Computed values

transition-state theory on HSE06-D3(BJ)//r2SCAN+rVV10 predicts that the reaction OH* + H* → O* + H2(g) (elimination from an adsorbed fragment; the group's H leaves with the other site's H) at two bonded surface atoms (In-OH and N-H) on otherwise uncovered (10-10) surface of InN (1.61 nm² cell) (remark: not checked against measurements; a spin crossing wasn't calculated; the surface rearranged as it relaxed; this method's largest rise lies between other states) has a log10 of the rate constant of crossing the barrier in s⁻¹ (from the start of the path, 400 °C) of -24.4, a log10 of the rate constant of crossing the barrier in s⁻¹ (from the start of the path, 550 °C) of -17.5 and a log10 of the rate constant of crossing the barrier in s⁻¹ (from the start of the path, 700 °C) of -12.7.

r2SCAN+rVV10 predicts that the reaction Ge-Se + H2 → Ge-H + H-Se of one molecule with one Ge-Se bond in amorphous GeSe (at one 2.4 Å bond picked as typical, with the attacked Ge bonded to 2 Se and 2 Ge, and the leaving Se to 2 Ge at an angle of 96° to the bond) (remark: a learned potential made the glass) has a calculated gap of the cell at Γ (before the molecule comes) of 0.94 eV, a calculated gap of the cell at Γ (with the molecule beside it, before it reacts) of 0.94 eV, a calculated gap of the cell at Γ (at the transition state) of 0.81 eV and a calculated gap of the cell at Γ (in the product) of 0.97 eV.

HSE06 predicts that S-decorated O vacancy near the interface of amorphous HfO2 on amorphous In2O3 (1.0 Å into the amorphous HfO2 from interface 1) (remark: one site in one model; a metastable level; includes a wider rearrangement of the stack; its depth differs with its charge; this method missed its lab check) has a transition level above valence band of amorphous In2O3 (+6/+4) of 1.52 eV.

HSE06-D3(BJ)//r2SCAN+rVV10 gives a neutral N atom on C's site in bare diamond(001) surface, 2×1 reconstructed (1.01 nm² cell) (remark: r2SCAN+rVV10 missed its lab check; a carrier lies partly on the slab's underside; a structure isn't fully relaxed; includes a rearrangement of the surface; its electronic state is in doubt; the reference's carrier lies at the surface, so it depends on that one's depth) a segregation energy from the ninth atomic layer to the third atomic layer (under a dimer row) (negative if favourable) of -2.34 eV.

r2SCAN on HSE06 geometries predicts that the (Ga_As–Zn_Ga) defect complex in zinc-blende GaAs (F-43m, #216) (charge 0, spin 1/2, about Cs symmetry, nucleus: Ga with 3 As at 2.42 to 2.47 Å and 1 Ga at 2.50 Å, 2.5 Å from the atom with the most spin, mean of 2 alike) (remark: probably depends on the cell's size) has a net spin on the atom (in its Voronoi cell) of 0.113 electrons.

rev-vdW-DF2 gives SiH2I2 adsorbed on Ru/Si-terminated CsCl-type RuSi(110) precovered with 2.1 tmm per nm² (0.97 nm² cell, tmm: trimethylenemethane) (remark: the surface itself rearranges; the layer rearranges into a higher form than its reference, and a lower one may exist; it may split as it lands) a net Bader charge on the adsorbate of -0.10 e, a work function change on adsorption of 0.39 eV and a highest harmonic wavenumber of the adsorbate of 1779 cm-1.

HSE06 on r2SCAN+rVV10 geometries predicts that tetragonal (P42/nmc) ZrO2 with Mg on 3.12% of the cation sites and Ta on 6.25% of the cation sites (stress-free, one quasi-random Zr29Ta2MgO64 cell) (remark: not checked against measurements) has a highest filled level relative to the polar Pca21 phase's (aligned at the anions) of -0.18 eV and a lowest empty level relative to the polar Pca21 phase's (aligned at the anions) of 0.14 eV.

RPBE//rev-vdW-DF2 gives surface decomposition of AlH2F* to AlH2* + F* on the Al termination of NiAl(100) (remark: this method puts whole depositions too far uphill) a reaction energy (each species adsorbed separately) of -0.14 eV.

transition-state theory on r2SCAN+rVV10 predicts that the reaction La-O + CH3OH → La-OCH3 + H-O of one molecule with one La-O bond in non-crystalline LaAlO3 (at one 2.64 Å bond picked as typical, with the attacked La bonded to 7 O, and the leaving O to 2 Al and 1 La at angles of 92° and 113° to the bond) (remark: not checked against measurements; a learned potential made the glass; other bonds change too; rough, as the saddle's unstable mode wasn't resolved; the attacked bond doesn't fully break; no tunnelling or back reaction) has a log10 of the prefactor in s⁻¹ (including the zero-point term, 25 °C) of 13.0, a log10 of the prefactor in s⁻¹ (including the zero-point term, 400 °C) of 12.8 and a log10 of the prefactor in s⁻¹ (including the zero-point term, 900 °C) of 12.8.

PBEsol predicts that monoclinic (P21/c) HfO2 with Y on 6.25% of the cation sites and V on 6.25% of the cation sites (stress-free, one quasi-random Hf28Y2V2O64 cell) has a mean static permittivity (at fixed strain) of 21.2, a lowest principal static permittivity (at fixed strain) of 16.1, a middle principal static permittivity (at fixed strain) of 22.6 and a highest principal static permittivity (at fixed strain) of 24.9.

r2SCAN+rVV10 predicts that the ligand transfer F* + AlCl(CH3)2 → CH3* + AlFCl(CH3), which hands CH3 to a top Sc atom (originally bonded to 5 F; already with 1 CH3 in place of as many F) on ScF3(100) at its fivefold site (1.62 nm² cell) (remark: other bonds change too) has a zero-point correction to the activation barrier (from the adsorbed state) of -0.08 eV and a zero-point correction to the transition-state energy (relative to the separated reactants) of -0.02 eV.

PBEsol predicts that Ti diffusion in bulk Ir (remark: the same calculation in r2SCAN missed its lab check) has an activation energy including any defect formation of 4.80 eV.

all-electron r2SCAN ΔSCF on r2SCAN+rVV10 geometries gives a Si atom (bonded to 3 C and Cl) of gaseous chlorotrimethylsilane (SiMe3Cl) (isolated molecule) a core-level Si 2p3/2 binding-energy shift (relative to Si bonded to 4 H in gaseous SiH4) of -0.29 eV.

HSE06 predicts that H_i close to the Si(111)–SiO2 boundary (0.8 Å into the Si from interface 1, bonded to 2 Si at charge +1, bonded to 1 Si at charge -1) (remark: one site in one model; its depth differs with its charge; this method missed its lab check) has an effective correlation energy U (charge 0) of -0.26 eV.

r2SCAN predicts that Zr diffusion via vacancies in intermetallic PtAl2 (Fm-3m, #225) (on Al's site, paired with a vacancy of Al) (remark: not checked against measurements) has a solute-vacancy binding energy (positive if they attract) of 0.23 eV.

r2SCAN predicts that a Zn atom (bonded to 5 O; to 4 O without the defect; 2.68 Å from the defect) at an O vacancy (charge +2; the missing O was bonded to 2 In and 2 Zn; nearest metals Zn at 2.2 Å, In at 2.5 Å, In at 2.6 Å, Zn at 2.7 Å and Zn at 3.1 Å) in amorphous In-Zn mixed oxide with a molar In-to-Zn ratio of 1:2 (remark: not checked against measurements; a learned potential made the glass; without the cell's charged background, about 0.2 eV higher per unit of positive charge; with the core hole its sign may differ) has an initial-state Zn 1s binding-energy shift (relative to its element's mean in the defect-free film) of 0.04 eV and an initial-state Zn 1s binding-energy shift (relative to the same atom without the defect) of 0.34 eV.

r2SCAN predicts that an O atom (of a hydroxyl; neighbours Ga at 1.86 Å (which has 4 O), Zn at 1.95 Å (4 O); H at 0.973 Å; 0.97 Å from the defect) at interstitial H (charge +1; as a hydroxyl; nearest metals Ga at 2.4 Å, Zn at 2.6 Å, Zn at 2.9 Å, Ga at 3.2 Å and Zn at 3.2 Å) in amorphous Ga-Zn mixed oxide with a molar Ga-to-Zn ratio of 1:1 (remark: not checked against measurements; a learned potential made the glass; includes a lasting rearrangement of the glass; without the cell's charged background, about 0.2 eV higher per unit of positive charge; with the core hole its sign may differ) has an initial-state O 1s binding-energy shift (relative to its element's mean in the defect-free film) of 0.94 eV and an initial-state O 1s binding-energy shift (relative to the same atom without the defect) of 0.96 eV.

HSE06 gives Sn_i in zinc-blende GaP (F-43m, #216) (in the lowest form on its migration path) (remark: a rival form or path lies close; not checked against measurements) a relaxation volume (charge +2, Fermi level at the valence band top) of 30.5 Å³ and a relaxation volume (charge +2, Fermi level at the conduction band bottom) of 24.1 Å³.

HSE06 predicts that the (Si_Hf–H_i) defect complex in HfSiO4 (I41/amd, #141) (in its lowest form at each charge) (remark: not checked against measurements) has a relaxation volume (charge +1, Fermi level at the valence band top) of -5.3 Å³, a relaxation volume (charge +1, Fermi level at the conduction band bottom) of -1.3 Å³, a slope of the formation energy with tensile biaxial strain in the (001) plane (charge +1, Fermi level at the valence band top) of 278 meV/%, a slope of the formation energy with tensile strain under uniaxial stress along [100] (charge +1, Fermi level at the valence band top, minimum over orientations) of 53 meV/% and a slope of the formation energy with tensile strain under uniaxial stress along [100] (charge +1, Fermi level at the valence band top, maximum over orientations) of 212 meV/%.

HSE06-D3(BJ)//r2SCAN+rVV10 with a CCSD(T) cluster correction predicts that the etch step (*N)2(*NH)SiF + HF(g) → (*N)(*NH)SiF2 + *NH (HF breaking the Si-N back bond (to *N), with a neighbouring group of the surface as the proton's relay) on OH/NH-terminated β-Si3N4(0001) (6.0 OH/nm², 6.0 NH/nm²) (1.50 nm² cell) (remark: not checked against measurements; the surface is metastable, as it has a lower form) has an adsorption energy before reaction (negative if bound) of -0.51 eV and a reaction energy (from the separated reactants to the product) of 0.28 eV.

r2SCAN predicts that a Ga atom (bonded to 4 O; 3.23 Å from the defect) at interstitial H (charge -1; as a hydroxyl; nearest metals Zn at 2.4 Å, Zn at 2.5 Å, Zn at 2.6 Å, Zn at 2.6 Å and Ga at 3.2 Å) in amorphous Ga-Zn oxide (Ga:Zn = 1:2) (remark: not checked against measurements; a learned potential made the glass; metals trap two of the electrons, and in HSE06 such forms are almost never as stable as charge +1; includes a lasting rearrangement of the glass; without the cell's charged background, about 0.2 eV higher per unit of positive charge; with the core hole its sign may differ) has an initial-state Ga 1s binding-energy shift (relative to its element's mean in the defect-free film) of -0.24 eV and an initial-state Ga 1s binding-energy shift (relative to the same atom without the defect) of 0.21 eV.

r2SCAN+rVV10//rev-vdW-DF2 predicts that H2O* → OH* + H* on Ru(10-15) precovered with 0.6 cymene nm⁻² (1.69 nm² cell, cymene: p-cymene) (remark: the same calculation in rev-vdW-DF2 missed its lab check on clean surfaces' barriers; the search may have missed a lower arrangement of the layer) has an activation barrier from the adsorbed reactant of 0.71 eV and a reverse activation barrier from the separately adsorbed products of 1.71 eV.

HSE06 gives a single oxygen vacancy near the interface between (100)-oriented orthorhombic Hf0.5Zr0.5O2 and the amorphous Al2O3 beneath it (2.3 Å into the amorphous Al2O3 from interface 1, total charge 0, reaction: the O vacancy + H2 → 2 H on its cations) (remark: one path at one site in one model; not checked against measurements) an energy of the initial state relative to the neutral site alone and H2 in the gas of 0.63 eV, an energy of the transition state relative to the neutral site alone and H2 in the gas of 1.52 eV and an energy of the final state relative to the neutral site alone and H2 in the gas of -0.54 eV.

B3LYP-D4/C-PCM with no outer waters predicts that [Mg(C2H7O7P2)(H2O)4]⁺ in aqueous solution (octahedral, singlet, ligand bound by 2 phosphoryl O, protonated at alcohol O and phosphoryl O ×3; ligand, in any protonation state: 1-hydroxyethane-1,1-diphosphonate) has a shortest bond length from Mg to the ligand's phosphoryl O of 2.050 Å, a longest bond length from Mg to the ligand's phosphoryl O of 2.086 Å, a shortest bond length from Mg to water of 2.085 Å and a longest bond length from Mg to water of 2.114 Å.

r2SCAN-D4/SMD//B3LYP-D4 predicts that aqueous Si–Si hydrolysis of the silicon model cluster SiH(SiH3)2–SiH3 (1 further explicit water, in pure water, direct path with no adduct) (remark: this method missed its lab check; the change with temperature is unreliable; a structure keeps a stray imaginary mode) has a log10 of the Eyring rate per bond in s⁻¹ (80 °C, in pure water) of -11.8 and a log10 of the Eyring rate per bond in s⁻¹ (160 °C, in pure water) of -8.5.

HSE06-D3(BJ)//r2SCAN+rVV10 predicts that a neutral Ga atom on In's site in clean InP(110) (1.47 nm² cell) (remark: r2SCAN+rVV10 missed its lab check) has a segregation energy from the sixth atomic layer to the top atomic layer (negative if favourable) of 0.02 eV, a segregation energy from the sixth atomic layer to the second atomic layer (negative if favourable) of -0.03 eV, a segregation energy from the sixth atomic layer to the third atomic layer (negative if favourable) of -0.01 eV and a segregation energy from the sixth atomic layer to the fourth atomic layer (negative if favourable) of -0.01 eV.

HISS predicts that an O vacancy near the SiO2/polar-GaN interfaces (1.2 Å into the amorphous SiO2 from interface 1, the Ga face, (0001), of GaN against SiO2, total charge 0, reaction: the O vacancy + H2 → 2 H on its cations) (remark: one path at one site in one model; not checked against measurements) has an energy of the initial state relative to the neutral site alone and H2 in the gas of -0.17 eV, an energy of the transition state relative to the neutral site alone and H2 in the gas of 1.38 eV and an energy of the final state relative to the neutral site alone and H2 in the gas of -1.45 eV.

PBEsol on HSE06 geometries predicts that Mn_Hf in hafnium zirconium oxide HfZrO4 (Pc, #7) (polar orthorhombic phase, Hf and Zr in alternate (001) planes, charge +1, spin 2, about C1 symmetry, nucleus: O with 1 Mn at 1.87 Å and 2 Zr at 2.07 to 2.22 Å, 1.87 Å from the atom with the most spin) (remark: a state with opposed spins is lower; the ground state is unsure) has an isotropic ¹⁷O hyperfine coupling a of -1.13 MHz, an axial ¹⁷O hyperfine coupling b (A∥ = a + 2b) of 2.61 MHz, a quadrupole coupling eQVzz/h of ¹⁷O of -4.07 MHz and a net spin on the atom (in its Voronoi cell) of 0.056 electrons.

harmonic transition-state theory on r2SCAN+rVV10//rev-vdW-DF2 predicts that the reaction Sc(MeCp)3* → Sc(cyclo[C(CH2)CHCHCHCH])(MeCp)2* + H* on Al/Sc-terminated Al3Sc(111) precovered with 2.0 (MeCp) per nm² (2.03 nm² cell) (remark: the same calculation in rev-vdW-DF2 missed its lab check on clean surfaces' barriers; the surface itself rearranges; any barrier to entering the layer is left out; may be too fast, as any rise to the separated fragments isn't counted) has a log10 of the reaction probability per collision from the gas (300 °C, if the layer doesn't block it) of -5.8.

r2SCAN+rVV10 predicts that RuO4 on a Si0.5Ge0.5(100) slab with Si-bound OH and Ge-bound H on each dimer, on alternating sides of the row (coverage 0.82 per nm², intact) (remark: not checked against measurements; one random arrangement of the alloy; at best metastable, as a reacted form is lower in r2SCAN+rVV10; a bond of the surface opens) has an adsorption energy (negative if bound) of -2.47 eV.

binary-encounter-Bethe (BEB) theory on G0W0 levels//ωB97X-D3(BJ) predicts that gaseous ScCl3(SMe2) (name: trichloro(dimethyl sulfide)scandium) (remark: not checked against measurements) has an electron-impact ionization rate coefficient (Maxwellian electrons, kT = 2 eV) of 4.9e-16 m³/s, an electron-impact ionization rate coefficient (Maxwellian electrons, kT = 3 eV) of 4.6e-15 m³/s, an electron-impact ionization rate coefficient (Maxwellian electrons, kT = 5 eV) of 3.2e-14 m³/s and an electron-impact ionization rate coefficient (Maxwellian electrons, kT = 10 eV) of 1.7e-13 m³/s.

CCSD(T)//ωB97X-D3(BJ) predicts that the gas-phase abstraction Sn(CH3)4 + OH → Sn(CH2)(CH3)3 + H2O has a reaction enthalpy at 298 K of -67.1 kJ/mol.